Computed values

With B3LYP, we obtain for trigonal SiSn (P3m1, #156) (remark: doubtful: the k-mesh, or the interpolation on it, may be too coarse) a calculated band gap of 1.43 eV.
Calculations on hexagonal KScS2 (P63/mmc, #194) with LAK yield a calculated band gap of 2.43 eV.
Calculations on orthorhombic Ru3Ni (Imm2, #44) with DFT (PBEsol) yield a formation energy of 0.11 eV per atom.
Calculations on rhombohedral IrCo2NiGa4 (R-3m, #166) with DFT (PBEsol) (remark: without LO-TO splitting) yield a highest zone-center phonon frequency of 229 cm⁻¹.
With RPA@r2SCAN, we obtain for tetragonal YIn2AlP4 (I4/mmm, #139) a formation energy of -0.52 eV per atom.
Calculations on triclinic Ba2OHI (P-1, #2) (P-1 ordered phase, 43% dissimilar pairs) with HSE06 hybrid DFT (remark: doubtful: it includes the strain energy of another functional's geometry) yield an energy relative to the C2/m order of -3.779 meV/atom.
With MACE-MPA-0 (machine-learned potential), we obtain for trigonal Hg2Mn2SeTe3 (P3m1, #156) a volume of 33.7 Å³ per atom.
With DFT (PBEsol), we obtain for tetragonal BeMg4Se5 (I-4, #82) a mean electron effective mass of 0.19 electron masses.